DFT results

Q: What does HSE06 on r²SCAN geometries give for GaP (F-43m) with 6.25% of the Ga atoms replaced by Zn (1.5×10²¹ cm⁻³) (neutral dopants arranged periodically, fixed undoped r2SCAN cell, without spin-orbit interaction) (remark: not checked against measurements)?
A: The dopant scattering strength for holes 0.29 eV from the band edge at scattering vector 0.81 Å⁻¹, as rms matrix element times cell volume is 61 eV Å³.